{"formula": "β-Si3N4(0001) with 6.0 NH2 and 6.0 NH per nm²", "case": "surface N atom (bonded to H and Si, and to Hf of the adsorbate; accepting an H bond from N; 0.1 Å above the adsorbate-free surface's top heavy atom) beside the adsorbed product of the step N-H* + Hf(OtBu)4 → N-Hf(OtBu)3* + tBuOH, coverage 0.67 per nm²", "xc": "HSE06 ΔSCF on r2SCAN+rVV10 geometries", "remark": "its lab check passed, but had no case like this; the product may have lower forms", "N 1s BE (vs. E_vac of the adsorbate-free surface, one-point calibration to experiment) [eV]": 400.52, "N 1s core-level shift with respect to the substrate line [eV]": 0.08}